Simulation summary

formula	space group	functional	enthalpy of formation [eV per atom]
LiNbGa2	P4/mmm	PBEsol	-0.3